First-principles data

Ta substituting for Zr in Zr2Rh4AlPb (R-3m) (1 in 8) was studied in GGA-PBEsol, where its substitution energy equals 1.0 eV.